Relaxed structures from a DFT study of P on C's site at the Si core of the 90° Shockley partial in SiC (F-43m)

They can include metastable forms and reference structures, such as a clean host or a free molecule. Learned potentials proposed many of the starting structures, and made any amorphous part.

The defect in the dipole's cell (C287PSi288, charge -1), relaxed in r2SCAN:
576
Lattice="15.0888 -15.1411 0.0158 16.9147 15.1411 -0.0209 0 0 12.3218" pbc="T T T"
Si 17.45 -12.274 0.015
C 12.051 -10.417 0.011
C 17.39 -10.392 0.009
Si 13.832 -9.775 0.01
C 8.448 -7.9 0.027
C 13.82 -7.884 0.007
Si 10.243 -7.247 0.007
Si 15.604 -7.249 0.006
C 15.644 -5.364 0.005
C 20.923 -5.38 0.005
Si 22.694 -4.785 0.022
Si 6.596 -4.708 0.022
Si 12.101 -4.716 0.005
Si 17.429 -4.729 0.003
C 22.75 -2.901 0.024
C 27.839 -2.92 0.008
C 6.519 -2.804 0.048
C 12.222 -2.827 0.012
C 17.54 -2.843 0.001
Si 2.831 -2.192 0.033
Si 14.054 -2.197 0.007
C 2.598 -0.304 0.038
C 14.31 -0.313 0.005
Si 0.795 0.327 0.009
Si 6.053 0.392 0.036
C 16.288 2.214 -0.002
C 27.264 2.154 0.007
Si 18.086 2.842 -0.005
Si 29.037 2.83 -0.005
Si 12.834 2.896 -0.001
C 18.158 4.735 0.001
C 23.55 4.677 0.031
C 12.869 4.763 0.004
Si 25.352 5.318 0.01
Si 14.634 5.374 0.002
Si 19.952 5.35 0.005
C 9.339 7.242 -0.003
C 14.635 7.254 0.006
C 19.967 7.253 0.003
Si 11.103 7.85 0.019
Si 16.399 7.883 0.001
Si 21.756 7.879 0.009
C 11.078 9.713 0.047
C 16.358 9.772 -0.003
C 21.729 9.788 -0.002
Si 12.823 10.352 0.006
Si 18.119 10.404 -0.004
C 18.005 12.296 -0.007
Si 14.461 12.906 -0.016
Si 10.93 0.494 0.135
Si 23.539 2.751 0.066
Si 24.517 -2.325 0.171
C 25.054 -0.502 0.606
Si 8.826 0.503 1.161
C 26.587 -0.497 1.317
C 9.411 -2.736 1.448
C 13.048 -12.936 1.548
C 14.734 -10.405 1.549
C 20.028 -10.361 1.531
Si 16.501 -9.765 1.549
C 11.13 -7.89 1.549
C 16.488 -7.883 1.546
C 21.773 -7.88 1.537
Si 12.929 -7.253 1.55
Si 23.544 -7.292 1.55
Si 18.257 -7.244 1.543
C 12.968 -5.356 1.549
C 18.289 -5.367 1.542
C 7.551 -5.302 1.549
Si 9.372 -4.665 1.511
Si 14.774 -4.727 1.546
Si 20.062 -4.749 1.545
C 20.149 -2.868 1.539
C 14.89 -2.838 1.55
Si 16.702 -2.201 1.541
Si 11.352 -2.15 1.526
C 22.172 -0.382 1.49
C 16.946 -0.316 1.526
Si 18.765 0.313 1.497
Si 30.163 0.312 1.514
C 3.258 2.234 1.534
C 13.655 2.221 1.54
C 18.967 2.202 1.528
C 8.453 2.317 1.463
Si 15.435 2.849 1.539
Si 20.795 2.803 1.534
Si 4.98 2.915 1.52
Si 10.209 2.946 1.524
C 15.5 4.738 1.542
C 20.85 4.71 1.543
C 26.245 4.659 1.542
C 10.221 4.794 1.537
Si 6.696 5.406 1.507
Si 11.994 5.378 1.544
Si 17.279 5.366 1.541
C 17.292 7.26 1.541
Si 13.747 7.869 1.547
Si 19.071 7.888 1.541
C 13.71 9.747 1.549
C 19.038 9.788 1.536
Si 15.457 10.392 1.538
Si 20.816 10.429 1.539
C 15.358 12.278 1.527
Si 17.09 12.93 1.529
C 16.877 14.822 1.522
Si 14.807 -12.291 1.552
Si 11.128 -9.806 1.553
Si 7.546 -7.24 1.561
C 23.538 -5.445 1.559
Si 25.287 -4.839 1.625
C 3.816 -2.809 1.559
Si 21.92 -2.27 1.553
Si 26.958 -2.332 1.555
Si 5.608 -2.142 1.598
C 5.334 -0.252 1.619
C 11.768 -0.296 1.589
Si 13.517 0.329 1.56
Si 3.472 0.351 1.567
Si 26.264 2.723 1.555
Si 22.654 5.324 1.569
C 11.988 7.242 1.556
C 22.668 7.25 1.55
C 25.258 -2.997 1.715
C 24.383 2.105 1.658
Si 23.916 0.23 1.869
C 9.099 -0.276 2.893
Si 8.61 -2.105 3.021
C 29.271 -0.339 3.012
Si 21.339 0.269 3.019
Si 27.395 0.261 2.964
Si 7.583 2.95 3.012
C 7.58 4.803 3.041
C 15.711 -12.924 3.09
Si 17.459 -12.28 3.093
C 12.048 -10.425 3.089
C 17.392 -10.399 3.087
Si 13.83 -9.78 3.088
Si 19.145 -9.752 3.081
C 8.444 -7.888 3.097
C 13.822 -7.889 3.086
C 19.128 -7.884 3.082
Si 15.604 -7.252 3.085
Si 20.891 -7.269 3.08
Si 10.238 -7.232 3.085
C 15.645 -5.366 3.084
C 20.9 -5.414 3.085
C 10.259 -5.305 3.071
Si 22.664 -4.843 3.092
Si 12.085 -4.705 3.086
Si 17.43 -4.73 3.082
Si 6.655 -4.643 3.094
C 22.673 -3.019 3.089
C 27.84 -2.906 3.103
C 12.17 -2.807 3.095
C 17.54 -2.847 3.079
C 6.646 -2.672 3.093
Si 2.854 -2.195 3.089
Si 14.037 -2.19 3.089
Si 19.324 -2.22 3.076
C 2.616 -0.304 3.087
C 14.31 -0.31 3.109
C 19.551 -0.333 3.056
Si 0.813 0.327 3.071
Si 16.115 0.322 3.084
Si 10.881 0.35 3.089
C 11.021 2.24 3.059
C 16.293 2.213 3.077
C 21.661 2.157 3.096
C 27.24 2.158 3.066
C 5.823 2.357 3.068
Si 18.092 2.84 3.073
Si 29.026 2.819 3.061
Si 12.8 2.853 3.075
C 12.851 4.736 3.083
C 18.164 4.737 3.078
C 23.548 4.68 3.129
Si 25.351 5.322 3.087
Si 9.345 5.4 3.072
Si 14.624 5.361 3.082
Si 19.959 5.355 3.083
C 14.63 7.244 3.085
C 9.337 7.252 3.082
C 19.978 7.265 3.08
Si 11.106 7.845 3.102
Si 16.396 7.879 3.081
Si 21.771 7.9 3.085
C 11.087 9.698 3.129
C 16.357 9.77 3.077
C 21.762 9.83 3.076
Si 12.821 10.355 3.095
Si 18.119 10.405 3.074
C 18.015 12.297 3.065
Si 14.452 12.915 3.057
Si 6.015 0.509 3.218
Si 23.529 2.755 3.186
Si 24.352 -2.349 3.268
C 23.846 -0.517 3.731
Si 8.113 0.513 4.249
C 22.306 -0.502 4.404
C 26.731 -0.384 4.549
C 8.442 2.322 4.548
C 13.033 -12.939 4.623
Si 14.801 -12.297 4.628
C 14.731 -10.409 4.629
C 20.027 -10.357 4.629
Si 11.147 -9.783 4.63
Si 16.498 -9.768 4.627
C 11.14 -7.878 4.622
C 16.485 -7.886 4.626
C 21.775 -7.878 4.62
Si 23.544 -7.282 4.637
Si 7.546 -7.241 4.636
Si 12.934 -7.248 4.623
Si 18.254 -7.249 4.623
C 12.973 -5.355 4.619
C 18.284 -5.374 4.624
C 23.54 -5.428 4.645
C 7.552 -5.305 4.632
Si 20.056 -4.762 4.622
Si 9.369 -4.667 4.621
Si 14.777 -4.727 4.623
C 20.135 -2.891 4.62
C 3.798 -2.828 4.62
C 14.897 -2.843 4.619
C 9.405 -2.735 4.62
Si 21.902 -2.327 4.612
Si 26.952 -2.275 4.633
Si 11.311 -2.152 4.649
Si 16.704 -2.201 4.617
Si 5.571 -2.144 4.598
C 16.949 -0.317 4.619
Si 3.411 0.342 4.644
Si 13.455 0.341 4.642
Si 18.746 0.316 4.602
Si 30.143 0.31 4.57
C 3.252 2.234 4.623
C 13.646 2.223 4.619
C 18.955 2.207 4.616
Si 15.433 2.846 4.616
Si 20.776 2.818 4.621
Si 26.334 2.801 4.637
Si 4.976 2.921 4.617
Si 10.203 2.902 4.597
C 15.498 4.736 4.62
C 20.843 4.721 4.627
C 26.279 4.703 4.62
C 10.217 4.767 4.608
Si 22.647 5.335 4.648
Si 6.698 5.405 4.593
Si 11.988 5.368 4.625
Si 17.279 5.363 4.619
C 11.986 7.235 4.638
C 17.29 7.257 4.62
C 22.665 7.257 4.63
Si 13.747 7.864 4.626
Si 19.069 7.883 4.62
C 13.712 9.739 4.628
C 19.034 9.781 4.614
Si 15.456 10.393 4.616
Si 20.81 10.42 4.611
C 15.357 12.284 4.601
Si 17.091 12.932 4.598
C 16.878 14.824 4.582
Si 25.296 -4.828 4.684
C 25.273 -2.977 4.741
C 5.158 -0.279 4.678
C 11.588 -0.268 4.69
C 24.555 2.138 4.742
Si 24.984 0.256 4.954
C 7.821 -0.276 5.971
Si 21.511 0.259 6.049
C 10.276 -5.333 6.148
C 6.519 -2.805 6.126
C 12.223 -2.827 6.147
Si 8.331 -2.125 6.086
C 19.639 -0.337 6.101
C 29.356 -0.341 6.127
Si 16.107 0.325 6.149
Si 27.561 0.261 6.082
C 21.691 2.157 6.137
C 5.875 2.272 6.141
Si 7.595 2.942 6.1
C 7.58 4.794 6.127
Si 9.348 5.39 6.146
C 18.006 12.296 6.139
Si 14.461 12.906 6.144
C 15.702 -12.924 6.17
Si 17.449 -12.275 6.17
C 12.051 -10.417 6.171
C 17.39 -10.392 6.168
Si 13.832 -9.776 6.17
Si 19.144 -9.737 6.163
C 8.448 -7.9 6.169
C 13.82 -7.884 6.167
C 19.133 -7.867 6.164
Si 20.902 -7.25 6.162
Si 10.243 -7.247 6.162
Si 15.604 -7.249 6.166
C 15.644 -5.364 6.165
C 20.923 -5.38 6.167
Si 22.694 -4.785 6.183
Si 6.597 -4.708 6.162
Si 12.101 -4.716 6.159
Si 17.429 -4.729 6.163
C 22.75 -2.9 6.185
C 27.839 -2.919 6.169
C 17.54 -2.843 6.16
Si 2.832 -2.193 6.151
Si 14.055 -2.197 6.155
Si 19.334 -2.217 6.152
C 2.597 -0.304 6.186
C 14.31 -0.312 6.159
Si 0.794 0.326 6.161
Si 6.048 0.389 6.162
C 16.288 2.214 6.157
C 27.264 2.154 6.167
C 11.08 2.345 6.151
Si 18.086 2.841 6.154
Si 23.539 2.751 6.225
Si 29.037 2.83 6.155
Si 12.837 2.898 6.159
C 18.158 4.736 6.161
C 23.55 4.677 6.188
C 12.871 4.765 6.165
Si 25.352 5.318 6.162
Si 14.635 5.375 6.162
Si 19.952 5.35 6.165
C 9.339 7.243 6.157
C 14.636 7.254 6.166
C 19.967 7.253 6.163
Si 11.104 7.851 6.18
Si 16.399 7.884 6.16
Si 21.756 7.878 6.166
C 11.078 9.713 6.208
C 16.358 9.772 6.157
C 21.729 9.788 6.156
Si 12.823 10.352 6.167
Si 18.119 10.404 6.152
Si 24.517 -2.325 6.332
Si 10.935 0.496 6.292
C 25.054 -0.502 6.767
Si 8.841 0.515 7.314
Si 5.475 -2.081 7.541
C 26.588 -0.496 7.479
C 9.472 -2.735 7.582
C 8.457 2.321 7.624
C 13.047 -12.936 7.708
Si 14.806 -12.291 7.711
C 14.734 -10.405 7.71
C 20.029 -10.366 7.692
Si 11.128 -9.806 7.712
Si 16.5 -9.764 7.708
C 11.129 -7.89 7.707
C 16.487 -7.882 7.706
C 21.773 -7.881 7.699
Si 7.554 -7.272 7.705
Si 12.929 -7.252 7.709
Si 23.544 -7.293 7.711
Si 18.256 -7.244 7.704
C 12.968 -5.354 7.707
C 18.289 -5.367 7.704
C 23.538 -5.446 7.72
C 7.563 -5.34 7.686
Si 9.388 -4.673 7.67
Si 14.775 -4.726 7.704
Si 20.061 -4.749 7.706
C 20.148 -2.868 7.7
C 3.771 -2.819 7.695
C 14.888 -2.837 7.705
Si 21.919 -2.27 7.714
Si 26.959 -2.332 7.717
Si 16.702 -2.2 7.699
Si 11.4 -2.146 7.665
C 22.172 -0.382 7.651
C 11.784 -0.289 7.745
C 16.946 -0.316 7.685
C 5.29 -0.221 7.743
Si 13.53 0.334 7.717
Si 18.765 0.312 7.657
Si 30.165 0.312 7.673
Si 3.449 0.366 7.715
C 3.25 2.242 7.693
C 13.661 2.225 7.7
C 18.966 2.201 7.689
Si 26.264 2.723 7.714
Si 20.794 2.8 7.694
Si 4.979 2.908 7.677
Si 15.439 2.85 7.699
Si 10.214 2.951 7.684
C 15.501 4.739 7.702
C 20.848 4.706 7.704
C 26.244 4.659 7.699
C 10.223 4.798 7.698
Si 22.653 5.316 7.728
Si 6.696 5.405 7.668
Si 11.996 5.381 7.704
Si 17.279 5.365 7.701
C 11.989 7.244 7.717
C 22.667 7.24 7.709
C 17.29 7.259 7.702
Si 13.748 7.871 7.708
Si 19.068 7.883 7.701
C 13.711 9.748 7.71
C 19.035 9.784 7.697
Si 15.458 10.392 7.698
Si 20.811 10.416 7.687
C 15.362 12.279 7.686
Si 17.095 12.932 7.684
C 16.88 14.823 7.68
Si 25.287 -4.839 7.786
C 24.382 2.104 7.818
C 25.259 -2.997 7.876
Si 23.916 0.23 8.03
C 9.163 -0.221 9.058
Si 27.396 0.262 9.125
C 17.39 -10.396 9.248
Si 13.829 -9.779 9.249
Si 19.145 -9.754 9.242
C 13.82 -7.888 9.247
C 19.128 -7.885 9.243
Si 15.603 -7.251 9.246
Si 20.891 -7.269 9.241
Si 10.24 -7.238 9.245
C 15.643 -5.365 9.245
C 20.9 -5.415 9.246
C 10.265 -5.309 9.232
Si 12.092 -4.705 9.246
Si 17.428 -4.729 9.243
C 17.537 -2.846 9.24
Si 19.323 -2.22 9.238
Si 8.894 -2.03 9.178
C 2.616 -0.296 9.25
C 19.549 -0.334 9.217
C 29.274 -0.338 9.173
Si 0.809 0.328 9.233
Si 16.118 0.322 9.245
Si 21.337 0.268 9.18
C 16.294 2.213 9.238
C 27.24 2.159 9.227
C 5.822 2.341 9.228
C 11.037 2.258 9.221
Si 18.092 2.838 9.234
Si 29.026 2.819 9.222
Si 7.581 2.946 9.171
Si 12.812 2.864 9.237
C 12.855 4.742 9.244
C 18.161 4.732 9.239
C 7.578 4.799 9.202
Si 19.954 5.345 9.244
Si 25.351 5.315 9.248
Si 9.344 5.399 9.233
Si 14.627 5.364 9.243
C 14.631 7.247 9.246
C 9.336 7.251 9.243
C 19.967 7.251 9.241
Si 16.397 7.88 9.242
Si 21.756 7.864 9.246
C 16.357 9.771 9.238
C 21.74 9.792 9.237
Si 18.118 10.404 9.235
C 18.015 12.297 9.226
Si 14.456 12.915 9.218
C 15.708 -12.923 9.251
Si 17.454 -12.273 9.254
C 12.047 -10.424 9.25
C 8.445 -7.897 9.257
Si 6.656 -4.866 9.256
Si 22.664 -4.844 9.253
C 22.673 -3.019 9.25
C 27.843 -2.906 9.264
C 12.184 -2.805 9.255
P 6.704 -2.626 9.261
Si 2.843 -2.184 9.25
Si 14.047 -2.188 9.25
C 14.316 -0.308 9.27
Si 10.929 0.382 9.253
C 21.66 2.155 9.257
Si 23.529 2.752 9.347
C 23.547 4.675 9.29
Si 11.106 7.845 9.263
C 11.087 9.698 9.29
Si 12.822 10.355 9.256
Si 24.352 -2.349 9.429
Si 6.004 0.486 9.372
C 23.845 -0.517 9.892
Si 8.118 0.505 10.409
C 22.306 -0.502 10.565
C 26.732 -0.384 10.71
Si 30.144 0.31 10.733
C 8.438 2.316 10.706
C 16.881 14.825 10.747
C 13.033 -12.939 10.785
Si 14.8 -12.296 10.791
C 14.73 -10.409 10.791
C 20.028 -10.362 10.79
Si 11.146 -9.784 10.792
Si 16.498 -9.767 10.789
C 11.138 -7.878 10.786
C 16.484 -7.885 10.787
C 21.775 -7.879 10.781
Si 7.554 -7.272 10.814
Si 23.544 -7.282 10.798
Si 12.934 -7.248 10.786
Si 18.253 -7.248 10.784
C 12.973 -5.354 10.783
C 18.284 -5.373 10.784
C 23.54 -5.429 10.806
C 7.565 -5.344 10.817
Si 20.055 -4.762 10.783
Si 25.296 -4.828 10.845
Si 9.386 -4.676 10.784
Si 14.777 -4.726 10.786
C 20.134 -2.891 10.781
C 3.756 -2.834 10.806
C 14.894 -2.842 10.786
C 9.464 -2.732 10.805
Si 21.901 -2.327 10.773
Si 26.953 -2.275 10.794
Si 16.704 -2.201 10.781
Si 11.356 -2.149 10.831
C 16.949 -0.317 10.782
Si 13.466 0.344 10.808
Si 18.745 0.316 10.765
Si 3.389 0.361 10.817
C 3.244 2.243 10.785
C 13.65 2.226 10.781
C 18.954 2.206 10.778
Si 15.436 2.847 10.778
Si 20.775 2.815 10.783
Si 26.334 2.802 10.8
Si 4.976 2.914 10.781
Si 10.203 2.901 10.758
C 15.499 4.737 10.782
C 20.841 4.717 10.789
C 26.278 4.704 10.785
C 10.216 4.766 10.769
Si 22.646 5.327 10.812
Si 6.698 5.403 10.753
Si 11.989 5.369 10.786
Si 17.279 5.361 10.78
C 11.986 7.235 10.799
C 22.664 7.247 10.794
C 17.289 7.256 10.781
Si 13.747 7.864 10.788
Si 19.066 7.878 10.782
C 13.713 9.74 10.789
C 19.032 9.778 10.775
Si 15.457 10.393 10.777
Si 20.806 10.409 10.784
C 15.361 12.284 10.764
Si 17.095 12.933 10.765
C 25.274 -2.977 10.901
C 11.608 -0.262 10.855
C 5.133 -0.238 10.875
C 24.554 2.137 10.903
Si 5.439 -2.076 10.982
Si 24.984 0.256 11.116
C 7.82 -0.281 12.118
Si 21.511 0.259 12.211
Si 27.561 0.261 12.244
C 15.703 -12.924 12.334
Si 19.144 -9.737 12.323
C 19.133 -7.867 12.324
Si 20.902 -7.25 12.322
C 10.276 -5.333 12.315
Si 19.334 -2.217 12.314
Si 8.332 -2.128 12.264
C 19.64 -0.337 12.263
C 29.356 -0.341 12.289
Si 16.107 0.325 12.314
C 21.691 2.157 12.3
C 5.876 2.273 12.31
C 11.077 2.342 12.313
Si 7.594 2.941 12.263
C 7.58 4.793 12.288
Si 9.347 5.389 12.308
